{"compound": "ScCuSnSe2Te", "space_group": "Cmcm", "system": "Ga substituting for Sn, 1 in 6", "method": "PBEsol", "density of electronic states g(E) within roughly 0.4 eV on either side of the Fermi level [states/eV per atom]": 0.185}
{"compound": "Ti3Sn", "space_group": "Pm-3m", "system": "Mn substituting for Ti, 1 in 24", "method": "PBEsol", "density of electronic states g(E) within roughly 0.4 eV on either side of the Fermi level [states/eV per atom]": 1.449, "electron spin polarization in an energy window around E_F [%]": -0.21, "net μ_spin per cell [μ_B]": 3.471, "largest single-site spin moment (m_max) [μ_B]": 3.057}
{"compound": "LaAgCuGe2", "space_group": "I-4m2", "system": "point defect La_i (q = 0), 25-atom simulation cell, with respect to the elemental phases", "method": "PET-MAD-S 1.6 (machine-learned potential)", "formation enthalpy [eV]": 3.6}
{"compound": "TlAgSnFCl5", "space_group": "Imm2", "method": "r2SCAN", "remark": "doubtful", "harmonic average of the effective mass of holes over crystal directions [m_0]": 1.580}